DFT results

Q: What does rev-vdW-DF2 give for CH3CH(CH3)NCHCNCH(CH3)CH3(ads) on CoSi2(110) with Co/Si termination (remark: this method missed its lab check)?
A: The ΔE_f (vs. CH4(g), NH3(g), H2(g)) is 5.72 eV.

Task: estimate the r²SCAN+rVV10 result for a surface Si atom (bonded to 3 Si, and to Cl of the adsorbate; 0.3 Å below the adsorbate-free surface's top heavy atom; one of 2 alike) beside reacted WCl5 (split into Cl3W (on Si) and 2 × Cl (on Si)) on bare Si(100) in the p(2×2) buckled-dimer reconstruction (surface coverage 0.85 nm⁻²) (remark: other products may be lower).
Answer: d_min(Si–Si) 2.37 Å, longest Si-Si bond distance 2.43 Å and Si–Cl(ads) bond length 2.07 Å

Q: What does RPBE on r²SCAN geometries give for Pt migration by the vacancy mechanism in V2AlC in P63/mmc (on Al's site, paired with a vacancy of Al) (remark: not checked against measurements; activation energies built on it missed their lab check)?
A: The migration barrier within the (001) plane is 0.89 eV and the highest saddle-point energy for solute jumps, relative to the most stable solute–vacancy pair is 0.89 eV.

Task: estimate the optB88-vdW//rev-vdW-DF2 result for CH3CCH adsorbed on Rh(100) (remark: the same calculation in rev-vdW-DF2 missed its lab check on binding energies).
Answer: harmonic free energy of adsorption at 10 Pa and 200 °C -1.89 eV, harmonic free energy of adsorption at 10 Pa and 300 °C -1.62 eV and harmonic free energy of adsorption at 10 Pa and 400 °C -1.36 eV

Task: estimate the DD-PBE0 on HSE06 geometries result for Ru_Si in 3C-SiC in #216 (3C polytype, charge +1, spin 1/2, about D2d symmetry, nucleus: Ru with 4 C at 1.96 Å, part of the defect and with the most spin) (remark: not checked against measurements).
Answer: C_Q(¹⁰¹Ru) 163 MHz

Task: estimate the TASK result for C on Si's site with added H near the interface of SiO2 on 4H-SiC(11-20) (6.8 Å into the 4H-SiC from interface 1) (remark: one site in one model; shallow levels aren't counted).
Answer: stable charge state at the VBM of 4H-SiC 1 e and defect charge state with the Fermi level at the conduction band edge of 4H-SiC -1 e

Q: What does r²SCAN+rVV10 give for the reaction O-AlMe2* + H2O → O-AlMe(OH)* + CH4 (co-reactant's ligand exchange; following O-H* + AlMe3 → O-AlMe2* + CH4; the grafted Al is bonded to two O and one OH of the surface) on hydroxylated monoclinic HfO2 (001) with a bridging OH density of 7.6 nm⁻² (simulation cell of area 1.06 nm²)?
A: The highest occupied level of the slab relative to the vacuum level before the reaction is -6.19 eV, the pre-reaction slab LUMO (vs. vacuum) is -2.39 eV, the slab HOMO energy vs. vacuum after reaction (any gas-phase product removed) is -6.56 eV and the position of the reacted slab's lowest empty electronic state relative to E_vac after release of any product gas is -2.40 eV.

Task: estimate the DFT (r2SCAN) result for the (v_O + F_O) complex in HfSiO4 in #141 (net charge -1 e) (remark: such values missed their lab check, which had only other elements; the frozen core may make Hf's shifts 10 to 20% too large).
Answer: Hf 4f binding energy shift relative to defect-free bulk in the initial-state approximation (single atom 1.8 Å from the defect centre) -0.43 eV, Hf 4f binding energy shift relative to defect-free bulk in the initial-state approximation (single atom 3.3 Å from the defect centre) -0.20 eV and Hf 4f binding energy shift relative to defect-free bulk in the initial-state approximation (single atom 3.4 Å from the defect centre) -0.15 eV

Q: What does TASK give for Si_Al near the a-Al2O3/a-InGaZn4O7 interface (0.5 Å deep in the a-Al2O3 layer measured from interface 1, bonded to 5 O) (remark: one site in one model; shallow levels aren't counted)?
A: The most stable charge state over the full E_F range of the a-InGaZn4O7 bandgap is 1 e.

Task: estimate the PBE0-D3(BJ) on r²SCAN+rVV10 geometries result for one H2 molecule in HfAl2O5 glass (remark: not checked against measurements; a learned potential made the glass; for the intact gas, which may also react with the glass; may be too low, as a cell with no path isn't counted; in some cells one of the path's saddles is unconfirmed, so the barrier may be too low).
Answer: median E_a for permeation (highest transition state on the easiest route through the glass vs. the free gas, n = 4 cells) 1.52 eV and median diffusion barrier over 4 cells (highest point on the lowest-barrier path through the glass, relative to the lowest-energy site) 1.35 eV

Task: estimate the transition-state theory with Eckart tunneling on ωB97M-V//ωB97X-D3(BJ) result for the gas-phase protolysis WO(OH)F3 + H2O → WO(OH)2F2 + HF (remark: this method missed its lab check on rates).
Answer: log10 of the fraction of collisions leading to reaction at 100 °C (high-pressure limit) -6.2, log10 of the fraction of collisions leading to reaction at 200 °C (high-pressure limit) -6.0, log10 of the fraction of collisions leading to reaction at 300 °C (high-pressure limit) -5.9 and log10 of the fraction of collisions leading to reaction at 400 °C (high-pressure limit) -5.8

Task: estimate the transition-state theory with Eckart tunneling on ωB97M-V//ωB97X-D3(BJ) result for the reaction of Ga(CH3O)2(CH3) with CH3OH to form Ga(CH3O)3 and CH4 in the gas phase (remark: this method missed its lab check on rates).
Answer: log10 of the fraction of collisions leading to reaction at 100 °C (high-pressure limit) -14.4, log10 of the fraction of collisions leading to reaction at 200 °C (high-pressure limit) -12.6, log10 of the fraction of collisions leading to reaction at 300 °C (high-pressure limit) -11.4 and log10 of the fraction of collisions leading to reaction at 400 °C (high-pressure limit) -10.5

Q: What does DFT (r2SCAN) give for a Ga atom (bonded to 4 O; 3.52 Å from the defect) at interstitial H (charge +1; as a hydroxyl; nearest metals Ga at 2.5 Å, Zn at 2.6 Å, In at 3.0 Å, Zn at 3.0 Å and Zn at 3.1 Å) in amorphous phase of In-Ga-Zn-O with 1:3:6 cation stoichiometry (remark: not checked against measurements; a learned potential made the glass; without the cell's charged background, about 0.2 eV higher per unit of positive charge; with the core hole its sign may differ)?
A: The initial-state Ga 1s core-level shift (CLS) from the mean Ga binding energy in the defect-free film is -0.06 eV and the initial-state ΔBE(Ga 1s) vs. the same atom without the defect is 0.07 eV.

Task: estimate the r²SCAN on HSE06 geometries result for the (H_i + Zr_Al) complex in AlN (charge -1, spin 1/2, about Cs symmetry, nucleus: N with 3 Al at 1.81 to 1.90 Å and 1 Zr at 2.09 Å, 2.09 Å from the atom with the most spin, mean of 2 alike) (remark: in a test radical the isotropic part was over 25% off the all-electron value).
Answer: isotropic hyperfine parameter A_iso of ¹⁴N 6.03 MHz and axial part b of the ¹⁴N hyperfine interaction (A∥ = a_iso + 2b) 1.80 MHz

Q: What does r²SCAN-D4//ωB97X-D3(BJ) give for an intermediate of the gas-phase ligand exchange Co(Me-amd)2 + Zn(C2H5)2 → Co(Me-amd)(C2H5) + Zn(Me-amd)(C2H5) (quartet, with both the old and the new bonds; Me-amd: N,N'-dimethylacetamidinate) (remark: not checked against measurements)?
A: The enthalpy minus the summed enthalpies of the isolated reactants, all at 298 K is -90.8 kJ mol⁻¹.

Q: What does r²SCAN on r²SCAN+rVV10 geometries give for a surface Ge atom (bonded to 3 Si, and to C of the adsorbate; 0.6 Å below the adsorbate-free surface's top heavy atom) beside intact adsorbed CO2 on pristine Si0.5Ge0.5(100) with buckled dimers in a p(2×2) arrangement (surface coverage 0.82 nm⁻²) (remark: one random arrangement of the alloy)?
A: The initial-state Bader charge of Ge (no core hole) is -0.06 e and the atoms-in-molecules (AIM) charge on Ge with the core vacancy present and its charge counted is -0.67 e.

Task: estimate the DFT (r2SCAN) result for a Si vacancy near the SiO2/Si0.75Ge0.25(110) interface (Si0.75Ge0.25 strained to Si) (d_int = 0.8 Å in Si0.75Ge0.25 (interface #1), 1NN shell: 1 O, 3 Si) (remark: one site in one model; includes a wider rearrangement of the stack; a charge may be bound only by the small cell; the same calculation in HSE06 missed its lab check).
Answer: (0/-1) charge transition level above the VBM of Si0.75Ge0.25 0.21 eV

Task: estimate the DFT-PBEsol result for the band of the skeletal bend at N bonded to two C and Mo (mixed with the Mo-N stretch of N bonded to two C and Mo; one mode per cell) at the reacting site after the step O-H* + Mo(NtBu)2(NMe2)2 → O-Mo(NtBu)2(NMe2)* + HNMe2 on SiO2(101) (α-cristobalite, 4.9 single silanols/nm²) (simulation cell of 1.6 nm²) (remark: not checked against measurements; the product may have lower forms; rough, from few k-points).
Answer: absolute IR intensity A per cell (E ∥ surface, both directions summed) 1.1 km/mol

Task: estimate the DFT (LDA) result for perovskite-phase RbTaO3 (stress-free, space group Pm-3m, pseudocubic axes a ≤ b ≤ c, single domain at 0 K and fixed strain) (remark: the same calculation in r2SCAN+rVV10 missed its lab check; a very soft mode makes the permittivity uncertain along one axis; functionals disagree over twofold along one direction; functionals disagree on whether it's polar; the soft mode is very sensitive to the pseudopotentials).
Answer: static dielectric constant ε_0 in the a direction 1060

Task: estimate the DFT (r2SCAN) result for an O atom (neighbours Ga at 1.82 Å (which has 4 O), Ga at 1.85 Å (4 O), In at 2.15 Å (5 O); 3.75 Å from the defect) at an O vacancy (charge +2; the missing O was bonded to 1 In, 1 Ga and 2 Zn; nearest metals Zn at 1.9 Å, Ga at 2.2 Å, In at 2.6 Å, Zn at 2.7 Å and Zn at 3.0 Å) in amorphous InGaZnO4 of low density (4.75 g/cm³) (remark: not checked against measurements; a learned potential made the glass; includes a lasting rearrangement of the glass; without the cell's charged background, about 0.2 eV higher per unit of positive charge; with the core hole its sign may differ).
Answer: initial-state O 1s core-level shift (CLS) from the mean O binding energy in the defect-free film 0.05 eV and initial-state ΔBE(O 1s) vs. the same atom without the defect -0.73 eV

Q: What does PBE0-D3(BJ)/SMD//B3LYP-D4 give for the aqueous cleavage of the Si-N bond of SiF2-NH in the ring SiF2NH(SiH2NH) (a cluster model of silicon nitride) by H3PO4 (3 further explicit waters, etchant at 1 mol/L, an alternative to the lowest path found, associative path) (remark: this method missed its lab check; ωB97M-V's Si-N barriers are far below those from measured etch rates)?
A: The overall free-energy barrier ΔG‡ (25 °C, largest climb from the reactants or any earlier minimum) is 32.9 kJ mol⁻¹.

Q: What does LAK on r²SCAN geometries give for an In atom (bonded to 5 O at 2.04 to 2.43 Å) in amorphous phase of In-Ga-Zn-O with 4:1:1 cation stoichiometry (pristine structure from quench run 6) (remark: such values missed their lab check, which had only other elements; a learned potential made the glass)?
A: The ¹¹⁵In nuclear quadrupole coupling constant (C_Q) is -294 MHz.

Q: What does RPBE give for Zn_6 adsorbed on the (2×2) O(hcp)/Ru(0001) surface at 0.25 ML O coverage (lowest total energy among the structures sampled, no cluster-surface reaction) (remark: the same calculation in r2SCAN+rVV10 missed its lab check; a larger cell may hold a lower, longer shape; rests on an intact structure that is metastable against reacting with the surface)?
A: The island binding energy per atom with respect to well-separated adatoms (> 0 if bound) is 0.14 eV, the energy required to detach a single atom from the cluster onto the bare surface as an isolated adatom is 0.22 eV, the energy per metal atom referenced to the bulk phase of the metal is -0.06 eV, the cohesive energy per atom of the adsorbed cluster, including its bonding to the surface, vs. free atoms (positive = bound) is 0.80 eV, the energy required to break up into separate 4- and 2-atom clusters on the surface is 0.24 eV and the energy required to break up into separate 3- and 3-atom clusters on the surface is 0.38 eV.

Q: What does HSE06+D3(BJ)//r²SCAN+rVV10 give for a single Zn adatom on monolayer 1T-PtSe2 (unreacted with the surface) (remark: the same calculation in r2SCAN+rVV10 missed its lab check)?
A: The binding energy relative to the free atom (positive = bound) is 0.33 eV.